DFT results

At the r2SCAN+rVV10//rev-vdW-DF2 level, the reaction Al(Me-amd)(CH3)2* → Al(Me-amd)(CH3)* + CH3* on Rh(111) (Me-amd: N,N'-dimethylacetamidinate) (remark: the same calculation in rev-vdW-DF2 missed its lab check; the slab's lower magnetic state isn't used) shows an activation barrier from the adsorbed reactant of 0.30 eV and an energy of the transition state relative to the gas-phase reactant of -2.72 eV.
According to optB88-vdW//rev-vdW-DF2, CH3CH2OH* → CH3CHOH* + H* on Mo(110) precovered with 1.8 CH2CHCHCH2/nm² (periodic surface cell of 1.12 square nanometres) (remark: the same calculation in rev-vdW-DF2 missed its lab check on clean surfaces' barriers) has an activation barrier from the adsorbed reactant of 0.76 eV, a reverse activation barrier from the separately adsorbed products of 1.11 eV and an energy of the transition state less that on the clean surface, both relative to the gas of 0.08 eV.
According to RPBE//rev-vdW-DF2, the reaction cyclo[C(CHC)CHCHCHCH]* → CHCHCHC(CH)CHC* on Ru(0001) precovered with 2.0 CN per nm² (periodic surface cell of 1.02 square nanometres) has an activation barrier from the adsorbed reactant of 1.09 eV, a reverse activation barrier from the adsorbed product of 0.47 eV and an energy of the transition state less that on the clean surface, both relative to the gas of 0.11 eV.
At the RPBE//rev-vdW-DF2 level, the carbon-depositing step CH2CC(C)CHCHC* → CH2CCCHCHC* + C* on mixed nickel/silicon-terminated NiSi(111) shows an activation barrier from the adsorbed reactant of 1.53 eV.